Simulation summary

Calculations on gamma''-NbNi3 in I4/mmm with anisotropic Eliashberg theory in r2SCAN yield a superconducting temperature by anisotropic Eliashberg theory in r2SCAN of 0.0 K.